Calculated properties

1. F10 Fe2 Mg1 Zn1 in C2, No. 5: r2SCAN (remark: not the ground state) largest spin moment on one atom 4.288 μB
2. Na2 Ni1 O6 Se2 in R-3m, No. 166: r2SCAN largest spin moment on one atom 1.680 μB
3. MnI2 in C2/m: SCAN largest spin moment on one atom 4.452 μB [experiment: MnI2 (hexagonal, P-3m1): ordered moment = 4.6 μB (for Mn, neutron diffraction)]
4. C2 Mn1 Na2 O6 in P21/c, No. 14: PBE+U largest spin moment on one atom 4.630 μB
5. Co2 Mn2 O8 Zn1 in C2, No. 5: PBE+U largest spin moment on one atom 3.780 μB
6. cobalt chromite spinel: rSCAN largest spin moment on one atom 2.823 μB
7. AuCrO2 in C2/m: AM05+U largest spin moment on one atom 2.880 μB
8. cobalt chloride, 2D form, uniaxial strain ε_xx = +0.75%, x ∥ shortest lattice vector: PW91 largest spin moment on one atom 2.514 μB, energy relative to the unstrained cell 0.180 meV/atom, uniaxial stress, positive in tension 0.212 N/m
9. Sr4CuNiO6 in Cmcm: r2SCAN largest spin moment on one atom 0.850 μB
10. Bi1 Fe1 O6 Sc2 in Cm, No. 8: PBEsol largest spin moment on one atom 3.831 μB
11. manganese telluride in Fm-3m, No. 225, magnetic moments reversed on every other (111) plane: PW91 largest spin moment on one atom 4.004 μB [experiment: MnTe (NiAs type, P63/mmc): ordered moment = 5 μB (for Mn)]
12. C2 Co1 Na2 O6 in P-1, No. 2: PBE+U largest spin moment on one atom 2.750 μB